Al2Ga2O8Sn (C2/m, monoclinic) by DFT (PBEsol) => formation energy -2.4 eV atom⁻¹